Calculated properties

| compound | symmetry | theory | result |
|---|---|---|---|
| Li2NiGaO4 | P2/m | r2SCAN+U | m*_DOS (electrons) 3.5 m0; conduction band effective density of states N_c at 300 K 1.6e+20 cm⁻³; separation between the spin-up and spin-down conduction band minima 1.70 eV; effective mass of holes 1.3 m0; m_dh* 1.2 m0; 300 K effective density of valence-band states N_V 3.1e+19 cm⁻³ |
| RbPdPSe4 | I4/mcm | r2SCAN+rVV10 | m*_DOS (electrons) 1.2 m0; conduction band effective density of states N_c at 300 K 3.2e+19 cm⁻³; splitting between the lowest and second-lowest conduction bands 0.50 eV; effective mass of holes 1.9 m0; m_dh* 1.9 m0; 300 K effective density of valence-band states N_V 6.5e+19 cm⁻³ |
| Rb2MgSnS4 | I-4 | r2SCAN+rVV10 | m*_DOS (electrons) 0.44 m0; conduction band effective density of states N_c at 300 K 7.4e+18 cm⁻³; splitting between the lowest and second-lowest conduction bands 1.56 eV; effective mass of holes 1.6 m0; m_dh* 1.5 m0; 300 K effective density of valence-band states N_V 4.8e+19 cm⁻³ |
| Pb2UF8 | I4/mmm | r2SCAN+U | m*_DOS (electrons) 23 m0; conduction band effective density of states N_c at 300 K 2.7e+21 cm⁻³; gap to the next-higher conduction band in the same spin channel 0.19 eV; separation between the spin-up and spin-down conduction band minima 1.12 eV; effective mass of holes 4.9 m0; m_dh* 2.6 m0 |
| Cs3Cm(PO4)2 | P-3m1 | r2SCAN | m*_DOS (electrons) 25 m0; conduction band effective density of states N_c at 300 K 3.1e+21 cm⁻³; gap to the next-higher conduction band in the same spin channel 0.19 eV; effective mass of holes 10 m0; m_dh* 11 m0; 300 K effective density of valence-band states N_V 8.9e+20 cm⁻³ |
| C19H15N3O2 | P-1 | r2SCAN+rVV10 | m*_DOS (electrons) 4.9 m0; conduction band effective density of states N_c at 300 K 2.7e+20 cm⁻³; splitting between the lowest and second-lowest conduction bands 0.17 eV; effective mass of holes 17 m0; m_dh* 9.1 m0; 300 K effective density of valence-band states N_V 6.8e+20 cm⁻³ |
| ZnMn(CO3)2 | R-3 | r2SCAN+U | m*_DOS (electrons) 1.6 m0; conduction band effective density of states N_c at 300 K 5.3e+19 cm⁻³; gap to the next-higher conduction band in the same spin channel 0.36 eV; effective mass of holes 6.2 m0; m_dh* 12 m0; 300 K effective density of valence-band states N_V 1e+21 cm⁻³ |
| Cu3VO4 | I-42m | r2SCAN | m*_DOS (electrons) 0.60 m0; conduction band effective density of states N_c at 300 K 1.2e+19 cm⁻³; splitting between the lowest and second-lowest conduction bands 0.39 eV; effective mass of holes 2.4 m0; m_dh* 5.7 m0; 300 K effective density of valence-band states N_V 3.4e+20 cm⁻³ |